1. Al-site Mg at the symmetric tilt grain boundary with (112) boundary plane and [1-10] tilt axis in θ-CuAl2, on an Al site at a distance of 1.1 Å from the grain boundary plane, 1 solute atom per 0.83 nm² of boundary: r2SCAN (remark: not checked against measurements) segregation energy relative to a substitutional site in bulk CuAl2 (negative = favorable segregation) -0.30 eV
2. S substituting for Cu at the metastable form of the coincidence interface of Al-terminated θ-CuAl2(001) with Ta-terminated WC-type TaN(0001), substituting for Cu 2.2 Å from the interface plane, one solute atom per 1.08 nm², matched at 3:15 surface cells, rotated by 15°, TaN strained by 0.1% and -3.7%: r2SCAN (remark: not checked against measurements; an idealized interface, with no sites tried inside the TaN; the clean interface may be only metastable; the solute relaxes over 1 Å off that site) segregation energy relative to a substitutional site in bulk CuAl2 (negative = favorable segregation) -1.26 eV